First-principles data

Calculations on an In atom (bonded to 6 O; 3.74 Å from the defect) at an O vacancy holding two H (charge 0; as two H on metals; the missing O was bonded to 2 In and 1 Ga; nearest metals Ga at 1.9 Å, In at 2.0 Å, In at 2.1 Å, In at 3.4 Å and In at 3.8 Å) in indium gallium oxide (amorphous, 2 In per 1 Ga) with LAK on r2SCAN geometries (remark: such values missed their lab check, which had only other elements; a learned potential made the glass; the structure isn't a minimum in HSE06; includes a lasting rearrangement of the glass; the sign means little, as η is near 1) yield a quadrupole coupling C_Q of ¹¹⁵In of 285 MHz.